Compound & Space group & Method & Result \\
\hline
NiPt$_{3}$Fe$_{3}$Mn & Pmm2 & PBEsol & electronic DOS in a window of about ±0.2 eV centered on the Fermi energy 0.803 states/eV per atom; spin polarization near E$_{F}$ -24.24 %; maximum spin magnetic moment on a single atom 3.323 Bohr magnetons \\
CoCr$_{2}$ & Fd$\bar{3}$m & RPA@r2SCAN & formation energy 0.38 eV atom⁻¹ \\